* Pd2AuSn4 in R-3m: DFT (PBEsol) density of states within about 0.2 eV of the Fermi level 0.342 states/eV per atom